rhombohedral NiCu5Al4 (#166) / DFT-r2SCAN / incompressibility 151 GPa
monoclinic LiMg2Zn3Be3ScSe10 (#6) / DFT-HSE06 / calculated Eg 2.53 eV
hexagonal AcAu2 (0001) surface (#191) / r²SCAN+rVV10 / γ_surf 1.13 J/m2
Zn3In3N4 (R3m) / DFT-r2SCAN / mass per unit volume 6.10 g/cm^3 / E_coh 3.08 eV atom⁻¹ / N(EF) 0.01 per eV per atom
Ir3Te2Se6 (R-3), (10-11) surface / DFT-r2SCAN / r2SCAN E_ads(CH4, molecular) -0.15 eV
GeBr2 (P-3m1) / r²SCAN+D4 / mass per unit volume 4.33 g/cm^3 / energy above the lowest-energy combination of other phases 27 meV per atom
monoclinic Lu2MgHfO6 (#14) / DFT-r2SCAN / mean atomic volume 11.8 Å3/atom
Ni8N (Pmma) / DFT-r2SCAN / incompressibility 209 GPa
orthorhombic CoIrGe (#62) / DFT-r2SCAN / modulus of rigidity 69 GPa / tensile modulus 187 GPa
hexagonal ScTiSb (#189) / r²SCAN+rVV10 / magnetization M 0.00 μB/atom
orthorhombic PtSi2 (#64) / DFT-r2SCAN / mass per unit volume 8.99 g/cm^3 / energy above the lowest-energy combination of other phases 130 meV per atom / E_coh 5.33 eV atom⁻¹ / N(EF) 0.23 per eV per atom
orthorhombic Hf2TaO2N (010) surface (#38) / DFT-r2SCAN / vacuum work function 3.67 eV